DFT results

Q: What does HSE06 on r2SCAN geometries give for the full screw dislocation in cubic AlSb (F-43m) (1/2⟨110⟩ dislocation, line along ⟨110⟩, most stable core structure found, dipole array with a core–core distance of 21 Å) (remark: this method missed its lab check)?
A: The highest occupied level relative to the bulk VBM (bulk band gap 1.79 eV) is 0.17 eV and the lowest empty electronic level referenced to the bulk Ev (Eg,bulk = 1.79 eV) is 1.51 eV.

Q: What does transition-state theory on optB88-vdW//r2SCAN+rVV10 give for the reaction Si-H* + MoO2Br2 → Si-(MoO2Br2·H)* on Si(100)-(2×1):H with one H per dimer atom (supercell area 1.18 nm², p_gas = 10 Pa) (remark: r2SCAN+rVV10 missed its lab check on sticking probabilities; with estimated vibrations)?
A: The log k (base 10, k in s⁻¹) for the surface reaction from the adsorbed state at 250 °C is 4.9.

Q: What does HSE06 give for O at an interstitial site in a-In2O3 (site optimized at q = 0 to a peroxide unit, with In neighbors 2.23, 2.31 and 2.49 Å from one O and 2.16 and 2.43 Å from the other) (remark: a learned potential made the glass; not checked against measurements, and a related check on crystals missed; a single hole may be bound too weakly; one site in one model)?
A: The charge-state transition level (-1/0) under the CBM is 0.10 eV, the charge-state transition level (-2/-1) under the CBM is 0.76 eV, the acceptor ionization energy (-1/0) is 1.82 eV and the charge-state transition level (-2/-1) referenced to the VBM is 1.17 eV.

Task: estimate the PBEsol ΔSCF on r2SCAN+rVV10 geometries result for a C atom (bonded to H and 2 C, and to Ni of the surface; one of 2 alike) of intact adsorbed MgCp2 on bare NiSi(010), in the setting Pnma, whose b is the shortest axis (coverage 0.89 per nm²) (remark: its lab check passed, but had no case like this; the thin slab distorts; the surface is metastable, as it has a lower form; partly dissociated, with a bond stretched by over 18%; at best metastable, as a reacted form is lower).
Answer: carbon 1s electron binding energy below the Fermi level after calibration against a single experimental peak 284.30 eV

Task: estimate the ωB97M-V//ωB97X-D3(BJ) result for gaseous Zn(NHMe) (name: (methylamido)zinc) (remark: not checked against measurements; a ground state's spin is unsure; the ion is at best metastable).
Answer: AIE 7.72 eV

Task: estimate the ωB97M-V//ωB97X-D3(BJ) result for gaseous RuMeF3⁻ (anion of: trifluoro(methyl)ruthenium).
Answer: ground-state multiplicity 4

Task: estimate the r²SCAN result for an O atom (bonded to 1 In, 1 Ga and 2 Zn; 3.69 Å from the defect) at an O vacancy holding one H (charge +1; as H on metal; the missing O was bonded to 1 In, 1 Ga and 1 Zn; nearest metals In at 1.7 Å, Ga at 2.1 Å, Zn at 2.2 Å, Zn at 2.8 Å and Ga at 3.0 Å) in amorphous InGaZnO4 quenched at 3 K/ps (remark: such values missed their lab check; a learned potential made the glass; the sign means little, as η is near 1).
Answer: ¹⁷O quadrupolar coupling constant C_Q -1.72 MHz and η (EFG) 0.98

Q: What does PBE0-D3(BJ)//ωB97X-D3(BJ) give for the removal of one iodine atom from an isolated CF2I molecule to leave CF2 (remark: not checked against measurements)?
A: The bond dissociation energy at 0 K is 1.10 eV.

Q: What does r2SCAN-D4//ωB97X-D3(BJ) give for the gas-phase dissociative ionization e⁻ + TiCl4(NCMe) → TiCl4⁺ + MeCN + 2 e⁻ (NCMe: acetonitrile) (remark: not checked against measurements)?
A: The reaction threshold energy from thermochemistry at 0 K is 11.50 eV.

Task: estimate the r2SCAN+rVV10 result for P21/c Hf0.5Zr0.5O2 co-doped with 6.25% La and 6.25% Ga on the cation sublattice, charge-compensated by vacancies on 3.12% of O sites (0 GPa, Hf14Zr14La2Ga2O62 quasirandom supercell, single configuration).
Answer: εr^S (static, mean) 21.6, lowest eigenvalue of the clamped static dielectric tensor 17.6, intermediate principal static κ at fixed strain 22.7 and highest principal component of the static clamped-strain permittivity 24.6

Q: What does r²SCAN give for an interstitial O2 molecule in a-InGaZnO of composition In:Ga:Zn = 1:1:4 (next to a cavity, relaxed structure at charge 0: triplet O2 bound to Zn through one O at 2.48 Å, second O not metal-bound) (remark: a learned potential made the glass; not checked against measurements, and a related check on crystals missed; one site in one model)?
A: The charge-state transition level (-2/0) under the CBM is 0.25 eV, the charge-state transition level (-1/0) under the CBM is 0.34 eV and the charge-state transition level (-2/-1) under the CBM is 0.17 eV.

Task: estimate the DD-PBE0 on HSE06 geometries result for Ti on Hf's site next to a vacancy of O in monoclinic HfO2 (P21/c) (charge +1, spin 1/2, on the O site with 3 Hf at a mean 2.08 Å, about C1 symmetry, nucleus: Ti with 6 O at 1.96 to 2.28 Å, part of the defect and with the most spin) (remark: transition-metal guests' couplings missed their lab check; the orbital term is left out, and may be large).
Answer: ⁴⁷Ti anisotropic hyperfine coupling b (A∥ = a + 2b) 16.2 MHz

Task: estimate the r²SCAN result for an In atom (with a share of the trapped electrons; neighbours O at 2.10, 2.13 and 2.59 Å; nearest metal In at 2.88 Å; 2.77 Å from the defect) at interstitial H (charge -1; as a hydroxyl; nearest metals Ga at 2.6 Å, In at 2.7 Å, In at 2.8 Å, In at 2.9 Å and Zn at 2.9 Å) in In-Ga-Zn oxide (amorphous, 1:4:1 metal atomic ratio) (remark: not checked against measurements; a learned potential made the glass; metals trap two of the electrons, and in HSE06 such forms are almost never as stable as charge +1; includes a lasting rearrangement of the glass; without the cell's charged background, about 0.2 eV higher per unit of positive charge; with the core hole its sign may differ).
Answer: initial-state ΔBE(In 1s) vs. the In mean in the defect-free film 0.23 eV and In 1s BE shift (initial state only, same atom, defective minus pristine) 0.65 eV

Q: What does rev-vdW-DF2//r2SCAN+rVV10 give for the ligand transfer F* + SiHCl(CH3)2 → Cl* + SiHF(CH3)2, which hands Cl to a top Al atom (originally bonded to 5 F) on α-AlF3(01-12) (CN = 5 site) (1.92 nm² surface cell) (remark: not checked against measurements)?
A: The reactant adsorption energy before reaction (negative means binding) is -0.93 eV and the energy of reaction from the isolated reactants to the adsorbed products, without desorption is -0.71 eV.

Task: estimate the r²SCAN result for monoclinic (P21/c) HfO2 with Sn on 25% of the cation sites (stress-free, one quasi-random Hf24Sn8O64 cell).
Answer: εr^S (static, mean) 18.7, lowest eigenvalue of the clamped static dielectric tensor 14.3, intermediate principal static κ at fixed strain 18.7 and highest principal component of the static clamped-strain permittivity 23.0

Task: estimate the r²SCAN result for Zn migration by the vacancy mechanism in wurtzite GaN (P63mc) (path: the lowest for long-range travel within one plane, on Ga's site, paired with a vacancy of Ga, charge -4) (remark: the pair may not be bound; a rival form or path lies close; not checked against measurements).
Answer: lowest principal component of the activation elastic dipole tensor, transition state minus the orientation average of the ground state (positive if the crystal expands) -11.4 eV, intermediate principal value of the saddle-point elastic dipole tensor relative to the orientation-averaged ground state (positive = expansive) -2.7 eV and highest principal value of the activation elastic dipole tensor (saddle point minus orientation-averaged ground state, positive for expansion) 5.5 eV

Task: estimate the rev-vdW-DF2 result for Sn on B's site beside Cl on N's site in free-standing monolayer h-BN (remark: depends on the cell's size; a lower bound, as the guest's own compounds aren't counted; not checked against measurements).
Answer: formation energy when neutral (B-rich, with Sn from α-Sn and Cl from Cl2 gas) 4.00 eV and formation energy when neutral (N-rich, with Sn from α-Sn and Cl from Cl2 gas) 4.00 eV

Task: estimate the r2SCAN on r2SCAN+rVV10 geometries result for a C atom (in CH4AlO; bonded to 3 H and Al) of the adsorbed product of the step O-AlMe2* + H2O → O-AlMe(OH)* + CH4 (earlier: AlMe3 monomer binds at O-H and loses Me as CH4) on α-cristobalite SiO2(101) with 4.9 Q³ silanols/nm² (at a coverage of 0.61/nm²) (remark: the product may have lower forms).
Answer: ground-state q_Bader(C) -0.70 e, QTAIM charge of C in the presence of the core hole, including the hole's charge -1.36 e and gain in QTAIM electron population of the adsorbate due to the core hole (exaggerates the charge transfer) 0.09

Task: estimate the RPBE//rev-vdW-DF2 result for the reaction B2* → 2 B* on Co/Si-terminated CoSi(100) (remark: the surface itself rearranges; the saddle has no imaginary mode on a rigid slab; a lower path, on which other bonds change too, may exist; the barrier may be far too high, as the path may not begin at the reactant's lowest pose).
Answer: reaction barrier measured from the adsorbed reactant 1.98 eV

Q: What does r2SCAN+rVV10 give for Ni(100) + 25.0 H/nm² (adsorbed on the bare surface) (0.96 nm² surface cell) (remark: a rebuilt layer, which a real surface needn't reach; from a provisional projection; its electronic state is in doubt)?
A: The average H–Ni ICOHP of added H bonded to 3 Ni is -1.62 eV and the avg. H-Ni bond order from ICOBI, added H on 3 Ni is 0.22.

Q: What does r2SCAN-D4/SMD//B3LYP-D4 with 12 explicit outer waters give for the aqueous equilibrium [B(OH)4]⁻ + C2H2O4 ⇌ [B(C2O4)(OH)2]⁻ + 2 H2O (ligand, in any protonation state: oxalate) (remark: not checked against measurements, and ωB97M-V/SMD's mean absolute error on binding constants is 1.8 log units)?
A: The log K value for the reaction at 25 °C is 6.4.

Q: What does r²SCAN give for interstitial B at the Σ3 (111)[1-10] symmetric tilt grain boundary in bcc Mo (one B atom per 0.17 nm² of boundary, pulled along its normal at 0 K with the lateral lattice held, 30-site bicrystal 4.5 Å across at its narrowest with boundaries 14 Å apart)?
A: The mean lateral stress (at the highest normal stress, tension positive) is 23.8 GPa and the shear stress on the boundary plane (at the highest normal stress) is 0.0 GPa.

Q: What does r2SCAN on HSE06 geometries give for the (P_{Si}–P_{Si}) defect complex in β-Si3N4 (charge +1, spin 1/2, about C1 symmetry, nucleus: Si with 4 N at 1.73 to 1.76 Å, 2.94 Å from the atom with the most spin) (remark: this charge is never the stable one)?
A: The Voronoi atomic spin population ρ is 0.004 electrons.

Q: What does HSE06 on r2SCAN geometries give for an In atom (bonded to 6 O at 2.07 to 2.45 Å) in amorphous In-Ga oxide (In:Ga = 1:1) (defect-free, quenched sample 2) (remark: such values missed their lab check, which had only other elements; a learned potential made the glass)?
A: The C_Q (e²qQ/h) of ¹¹⁵In is -245 MHz.